PET-OMat-S (machine-learned potential) gives TiTaSi4 (space group F222) (-1% biaxial strain in the (010) plane) a V/N of 14 Å3/atom.
GGA-PBE gives monoclinic PtNiGe2 (space group P21/c) (uniaxial [001] strain of -3.6%) an electronic DOS in a window of about ±0.4 eV centered on the Fermi energy of 0.325 states/eV per atom.
GGA-PBEsol predicts that alpha-cristobalite-like CO2 (space group P41212) has a lowest q = 0 optical phonon frequency ν_opt (minus sign if imaginary) of 159.3 cm⁻¹, a relative permittivity εr (electronic contribution, averaged over directions) of 3.309, a directionally averaged long-wavelength refractive index of 1.819 and an optical birefringence (extraordinary minus ordinary) of 0.004. As measured, CO2 (cubic) has a refractive index of 1.4 (at 589 nm, solid CO2).
PET-OMAD-S+D3(BJ) (machine-learned potential) gives BiSb3S6 (space group R3m) a lowest q = 0 optical phonon frequency ν_opt (minus sign if imaginary) of 27.35 cm⁻¹.
GGA-PBE gives monoclinic GeSi2N4 (space group Cc) (ε_biax = -1% in the (001) plane) a total energy per atom referenced to zero strain of 3.353 meV per atom and an average of the two in-plane principal stresses (tension taken as positive) of -5.075 GPa.
LDA gives PtPdGe (space group I-4m2) (on the lattice of PtNiGe) an electronic DOS in a window of about ±0.2 eV centered on the Fermi energy of 0.237 states/eV per atom and an average vF of 11.16 10⁵ m/s.
r²SCAN gives hexagonal Y4As2Se3 (space group P-6m2) (at the lattice parameters of Y4As2S3) a mean nearest-neighbor separation of 2.758 Å and an average of the 4 shortest interatomic distances from the Se site of 2.690 Å.
GGA-PBEsol predicts that tetragonal AsCoO3 (space group P4mm) (5 GPa) has a V/N of 10 Å3/atom.